Computed values

r²SCAN gives NbCrSi (P-62m) a magnetic moment on the niobium atom of -0.31 μB and a magnetic moment on the chromium atom of 2.36 μB.
r²SCAN predicts that CuCr2O6 (P-1) has a magnetic moment on the copper atom of -0.55 μB and a magnetic moment on the chromium atom of 0.74 μB.
r2SCAN+rVV10 predicts that Na2PaBr6 (P42/mnm) has a magnetic moment on the protactinium atom of 0.97 μB.
r2SCAN+U+rVV10 predicts that LiVI4 (P-1) has a magnetic moment on the vanadium atom of 2.05 μB.
r2SCAN+rVV10 gives PtVTe4 (C2/m) a magnetic moment on the platinum atom of 0.04 μB and a magnetic moment on the vanadium atom of 1.85 μB.
r2SCAN+rVV10 predicts that C22H18CoN2O10 (P-1) has a magnetic moment on the cobalt atom of 2.61 μB.
r²SCAN gives manganese disulfide (Pnnm) a magnetic moment on the manganese atom of 3.49 μB and a magnetic moment on the sulfur atom of -0.28 μB. In experiments on MnS2 (Pa-3), the ordered moment is 5 μB (for Mn, 4.2 K).
r²SCAN gives MnCoAl2 (P4/mmm) a magnetic moment on the manganese atom of 2.90 μB, a magnetic moment on the cobalt atom of -0.27 μB and a magnetic moment on the aluminum atom of -0.04 μB.
r2SCAN+rVV10 gives YPuBr5 (P2_1/m) a magnetic moment on the yttrium atom of 0.11 μB and a magnetic moment on the plutonium atom of 5.28 μB.
r2SCAN+rVV10 gives TlCu2TeCl8 (P-1) a magnetic moment on the copper atom of 0.33 μB.